DFT results

bismuth sodium titanate (Pmc2₁) / r2SCAN, static, by perturbation theory / directional maximum of static d_SHG for like polarizations 26.74 pm/V / d_powder(ω = 0) 13.44 pm/V